DD-RSH-CAM predicts that Al6P5As in C222 (at 1 GPa) has a computed smallest direct gap of 2.283 eV. PBEsol gives PbCd$_{4}$SeTe$_{4}$ in R3m a computed smallest direct gap of 0.495 eV. Measurements on Cu3N (Pm-3m) find a smallest direct gap of 1.9 eV (direct Tauc gap, N-rich film sputtered in N2+Ar at 5.0 Pa, surface oxidised, transmission). HSEsol gives Cu3N in Pm-3m a computed smallest direct gap of 1.534 eV. HSE06 predicts that CuHg$_{2}$BS$_{4}$ in I$\bar{4}$ (+1.5% uniaxial deformation along [100]) has a computed smallest direct gap of 1.254 eV, an energy relative to the unstrained cell of 0.858 meV/atom and a uniaxial stress, positive in tension of 0.955 GPa.